DFT results

amorphous mixed oxide of indium, gallium and zinc in the atomic proportions 2:1:1, O atom (bonded to 1 In, 2 Ga and 1 Zn at 1.84 to 2.44 Å), quenched sample no. 2, free of defects by LAK on r2SCAN geometries (remark: such values missed their lab check; a learned potential made the glass) => NQCC C_Q for ¹⁷O -3.29 MHz
layered hexagonal AlN doped with 8.33 cat% Sc, held flat, on a wurtzite-phase (0001) template at -3% epitaxial strain, single quasirandom Al<sub>44</sub>Sc<sub>4</sub>N<sub>48</sub> supercell by HSE06 on r2SCAN+rVV10 geometries (remark: not checked against measurements) => valence-band maximum (VBM) position vs. that of the WZ film, with energies lined up at the anions 1.70 eV, ΔE<sub>c</sub> (conduction-band edge minus that of the wurtzite film, anion-referenced) -0.12 eV
pristine copper (111) substrate, C atom (bonded to 3 H and C) of intact adsorbed Si(nPr)(OMe)3, at a coverage of 0.67/nm² by r2SCAN on r2SCAN+rVV10 geometries (remark: the hole is probably overscreened in this small cell) => Bader charge of C with the core hole (hole charge included) -1.10 e, increase in the adsorbate's Bader electron population with the core hole (an overestimate of the charge transfer) 0.25
the gas-phase reaction AsH2(nPr) → AsH3 + propene by CCSD(T)//PBE0-D3(BJ) (remark: not checked against measurements) => enthalpy change of the reaction at 298 K 86.0 kJ/mol
gas-phase dissociative electron attachment e⁻ + CH2=NH → CH2⁻ + NH, parent molecule: methanimine by PBE0-D3(BJ)//ωB97X-D3(BJ) (remark: not checked against measurements) => 0 K thermochemical threshold energy 5.99 eV
gas-phase dissociation MeSO3H → CH3SO3 + H, parent molecule: methanesulfonic acid by r2SCAN-D4//ωB97X-D3(BJ) (remark: not checked against measurements) => bond dissociation energy at 0 K 4.18 eV
wurtzite AlN doped with Hf (6.25% of cation sites), charge-compensated by cation vacancies (2.08% of cation sites), (0001) layer biaxially strained by -1%, one quasi-random Al<sub>44</sub>Hf<sub>3</sub>N<sub>48</sub> structure, one polar domain by r2SCAN+rVV10 (remark: this method missed its lab check) => piezoelectric charge constant d<sub>33</sub>,f of a clamped film, perpendicular to the film plane 4.17 pm/V
α-Ga2O3 (space group R-3c), B on Ga's site, in the growth that favours it most, with chemical potentials relative to the elements of -1.53 eV for B and -0.17 eV for Ga by r2SCAN with HSE06 band edges (remark: an unsure finite-size correction; not checked against measurements) => E<sub>f</sub>(q = +4, E<sub>F</sub> = E<sub>VBM</sub>) -1.34 eV
AlN:Ca,Si (25 and 25 cat%, respectively), layered hexagonal structure with the layers fixed flat, unstressed, disorder represented by a single Al<sub>24</sub>Ca<sub>12</sub>Si<sub>12</sub>N<sub>48</sub> quasirandom cell by PBEsol (remark: not checked against measurements) => energy relative to the wurtzite-type (B4) structure 270.5 meV per formula unit
methylated a-SiO<sub>2</sub> slab modeling SiOCH, bearing 2.8 Si-CH<sub>3</sub> groups and 1.4 OH groups per nm², dichlorodimethylsilane adsorbed, A = 1.45 nm² per cell by r2SCAN+rVV10 (remark: not checked against measurements; one patch of a glass that a learned potential made; the slab may have a lower form) => energy change on adsorption of the intact molecule (negative if bound) -0.59 eV
AlN(10-10), with one OH on each top Al and one H on each top N, after replacing 6.5 OH per nm² by F, reaction OH(surface) + HF(g) → F(surface) + H2O(g), surface area of 0.93 nm² per cell by HSE06//r2SCAN+rVV10 (remark: not checked against measurements; the starting surface has a lower form) => mean differential reaction energy over the range from zero to this coverage -0.48 eV, incremental reaction energy, averaged from 4.3 per nm² up to this coverage -0.49 eV
gaseous Ir(Me-amd)(C2H4)⁺, doublet, cation of: (N,N'-dimethylacetamidinato)(ethylene)iridium by ωB97X-D3(BJ) => shortest central atom–ligand distance d(Ir–N) 1.874 Å, longest Ir(center)–N(ligand) distance 2.089 Å, Ir(center)–C(ligand) distance 2.124 Å, smallest C2H4-Ir-N angle 109 degrees, largest C2H4-Ir-N angle 174 degrees, ∠N–Ir–N 65 degrees
IrAl (space group No. 221), slip along [001] on the (110) plane, in-plane biaxial strain of −2% (negative = compressive) by r2SCAN (remark: not checked against measurements; the true top may lie between two points) => unstable stacking-fault energy, also relaxed sideways 778 mJ/m², normalised shear displacement at the peak of the γ-line, relaxed laterally and along the normal 0.27
gaseous TiH⁺, cation of: titanium monohydride by ωB97M-V//ωB97X-D3(BJ) => multiplicity of the most stable spin state 3
Zr<sub>2</sub>Ga (space group No. 140), relaxed using the r2SCAN functional by r2SCAN + Boltzmann transport with a constant mean free path (remark: this method missed its lab check) => ordinary low-field Hall coefficient R<sub>H</sub> for B ∥ a at 295 K (negative for electrons) 0.793 ×10⁻¹⁰ m³/C, weak-field ordinary Hall constant at 295 K for a c-axis field (positive if hole-like) 3.52 ×10⁻¹⁰ m³/C, ordinary Hall effect (OHE) coefficient averaged over orientations at 295 K (weak field, negative for electrons) 1.70 ×10⁻¹⁰ m³/C
Ir(111) with 1.0×10¹⁴ Br/cm² on its terrace, etch step *Ir + *Br → IrBr(g) (the Ir is an adatom, and takes Br from the terrace), surface area of 1.02 nm² per cell by transition-state theory on rev-vdW-DF2//r2SCAN+rVV10 (remark: not checked against measurements; its electronic state is in doubt; the products lie above the transition state) => log10 of the rate constant of the barrier-crossing step at 25 °C, with k in s⁻¹ 10.9, log10 of the rate constant of the barrier-crossing step at 250 °C, with k in s⁻¹ 11.6, log10 of the rate constant of the barrier-crossing step at 600 °C, with k in s⁻¹ 12.0
a-Si<sub>3</sub>N<sub>4</sub> with an areal density of 4.3 per nm² for NH<sub>2</sub> and 4.3 per nm² for NH, reaction N-H* + HfCpCl3 → N-Hf(C5H5)Cl2* + HCl (HfCpCl3 = trichloro(cyclopentadienyl)hafnium) at a full inhibitor layer of acetic acid (bound by AcOH + NH2* → C2H3O2* + NH3; 4.3 per nm²), A = 1.16 nm² per cell by r2SCAN+rVV10 (remark: one patch of a glass that a learned potential made; the slab has a lower form) => transition-state Bader charge of the reacting N atom -2.12 e, transition-state Bader charge of the reacting H atom 0.37 e, transition-state Bader charge of the reacting Hf atom 2.45 e, transition-state Bader charge of the reacting Cl atom -0.48 e
3C-silicon carbide (space group No. 216), Mo<sub>Si</sub> center by r2SCAN with HSE06 band edges => zero-phonon transition energy for electron capture by the q = +2 defect 1.34 eV, lattice relaxation energy for electron capture by the +2 charge state 0.33 eV, average phonon energy ⟨ħω⟩ for electron trapping at a defect of charge +2 96 meV, S (Huang–Rhys, lower bound) for e⁻ capture at q = +2 3.4, classical electron capture barrier ΔE<sub>b</sub> (initial charge +2) 0.79 eV, spectral width of the emission at T = 300 K (e⁻ capture, initial q = +2) 0.43 eV
decomposition of surface-bound CH<sub>2</sub>CH to surface-bound CH<sub>2</sub> and CH on silicon-terminated Mo<sub>3</sub>Si(110) by r2SCAN+rVV10//rev-vdW-DF2 (remark: the same calculation in rev-vdW-DF2 missed its lab check) => forward activation barrier from the adsorbed reactant 1.22 eV
scandium monosilicide (space group No. 63), Sc<sub>i</sub> center by RPBE + transition-state theory with r2SCAN vibrations (remark: the same calculation in r2SCAN missed its lab check on diffusion in compounds) => log10 of the defect diffusion coefficient along the a axis in cm²/s at 300 °C -8.0
iodine transfer from adsorbed SiI<sub>2</sub>N(C(CH<sub>3</sub>)(NCH<sub>3</sub>))(CH<sub>3</sub>) to the Si-terminated (111) face of CoSi<sub>2</sub> (forming SiIN(C(CH<sub>3</sub>)(NCH<sub>3</sub>))(CH<sub>3</sub>)* + I*) by rev-vdW-DF2 (remark: this method missed its lab check) => forward activation barrier from the adsorbed reactant 0.21 eV
InGaZnO<sub>4</sub> quenched into the amorphous state at 270 K ps⁻¹, O atom (neighbours Ga at 1.96 Å (which has 4 O), Zn at 2.04 Å (4 O), Zn at 2.05 Å (4 O), In at 2.12 Å (5 O); 2.32 Å from the defect) at an O vacancy (charge +2; the missing O was bonded to 2 In and 1 Zn; nearest metals Zn at 2.0 Å, In at 2.5 Å, In at 2.6 Å, Zn at 2.8 Å and Zn at 3.0 Å), broadened by 1 eV, energy scale aligned to the experimental peak of ZnO by LAK with a full core hole on r2SCAN geometries (remark: such values missed their lab check; a learned potential made the glass; includes a lasting rearrangement of the glass) => X-ray absorption onset E<sub>onset</sub> at the O K edge (0.25 Mb criterion) 532.37 eV, center of gravity of the O K-edge absorption from 528 to 548 eV 538.05 eV, O K-edge XANES peak energy (peak 1 of 2) 535.7 eV, energy of the 2nd of 2 maxima in the oxygen K-edge X-ray absorption spectrum 537.4 eV
α-Al2O3 (space group R-3c), vacancy of O next to a vacancy of O, charge 0 by r2SCAN (remark: such values missed their lab check, which had only other elements) => ΔE<sub>B</sub>(Al 2p) relative to the perfect crystal (initial state, mean of 2 atoms 1.3 Å from the defect centre) -0.16 eV, ΔE<sub>B</sub>(Al 2p) relative to the perfect crystal (initial state, mean of 2 atoms 2.8 Å from the defect centre) -0.02 eV, ΔE<sub>B</sub>(Al 2p) relative to the perfect crystal (initial state, mean of 2 atoms 3.0 Å from the defect centre) 0.05 eV
Heusler YAu<sub>2</sub>In by RPBE + Boltzmann transport with electron-phonon scattering (remark: the same calculation in r2SCAN missed its lab check) => phonon contribution to the electrical resistivity at 295 K 19.3 μΩ cm, λ<sub>mfp</sub> at 295 K, from ρλ/ρ<sub>e</sub>-ph 6.12 nm
C vacancy near the interface of SiO2 on 4H-SiC(11-20), 0.8 Å into the 4H-SiC from interface 2, at a site bonded to 1 O + 3 Si by HISS (remark: one site in one model; a metastable level in HSE06; a charge may be bound only by the small cell; an unsure charge correction; the same calculation in HSE06 missed its lab check) => (-2/-3) charge transition level above the VBM of 4H-SiC 1.12 eV
the gas-phase reaction Si(OMe)3(O2CH) → SiH(OMe)3 + CO2 by transition-state theory on PBE0-D3(BJ) (remark: not checked against measurements) => log10 of the HPL rate constant k∞ in s⁻¹ at 200 °C -11.5, log10 of the HPL rate constant k∞ in s⁻¹ at 300 °C -7.3, log10 of the HPL rate constant k∞ in s⁻¹ at 400 °C -4.3
ζ-niobium pentoxide, Cl<sub>O</sub> center, site 8f (2 × Nb, mean bond length 1.94 Å) by DD-RSH-CAM (remark: a lower state may be missing; a further charge may be stable; this method missed its lab check) => maximum stable charge state 1 e, lowest stable defect charge state -1 e
Ti/Ru(0001) (single adatom, 1 ML H in fcc hollows) by rev-vdW-DF2 (remark: the same calculation in r2SCAN+rVV10 missed its lab check on metal adatoms) => adatom adsorption energy, E<sub>ads</sub> = E(slab+atom) − E(slab) − E(atom) -5.385 eV
transition state of the gas-phase ligand exchange RhCp(CO)2 + Al(CH3)3 → Rh(CH3)(CO)2 + Al(CH3)2Cp, singlet PES by ωB97X-D3(BJ) => bond-breaking Rh···C distance 2.22 Å, Mayer bond order of the scissile rhodium–carbon bond 0.87, bond-breaking Al···C distance 2.29 Å, Mayer bond order of the scissile aluminum–carbon bond 0.38, d(Rh–C) of the forming bond 2.16 Å, Mayer bond order of the forming Rh-C bond 0.72
polar o-ZrO<sub>2</sub> with 6.25% of the cations replaced by Ti, at zero stress, one Zr<sub>30</sub>Ti<sub>2</sub>O<sub>64</sub> SQS realization, spatially uniform switching, roles of polar and spacer layers exchanged by r2SCAN (remark: not checked against measurements; another path to the same state is lower) => ΔE<sub>sw</sub> (switching barrier) 55.3 meV per formula unit
CH<sub>3</sub>CH(CH<sub>3</sub>)OH(a) → CH<sub>3</sub>C(CH<sub>3</sub>)OH(a) + H(a) on the Rh(111) facet by harmonic transition-state theory on rev-vdW-DF2 (remark: this method missed its lab check on barriers) => log₁₀ of the forward rate constant k<sub>f</sub> (s⁻¹) at 200 °C 5.6, log₁₀ of the forward rate constant k<sub>f</sub> (s⁻¹) at 300 °C 6.8, log₁₀ of the forward rate constant k<sub>f</sub> (s⁻¹) at 400 °C 7.7, common logarithm of the rate constant of the back reaction in s⁻¹ per site, at 300 °C and unit coverages 5.6, log10 of the reaction probability per gas-surface collision at 300 °C -2.9
zircon-type hafnium silicate, Zn<sub>Si</sub> center by r2SCAN => QTAIM charge of the Zn atom with the defect in the -2 charge state 1.33 e